First-principles data

Q: What does GLLB-SC give for TiSiC2 (P3m1, No. 156) ((0001) plane strained biaxially by +1.2%) (remark: doubtful)?
A: The average electron effective mass is 0.39 m₀.

Q: What does PBE+D3(BJ) give for BiNbC2 (P63mc, No. 186) (under 0.5 GPa) (remark: doubtful: the gap is so narrow that the bands may be inverted)?
A: The average electron effective mass is 0.46 m₀.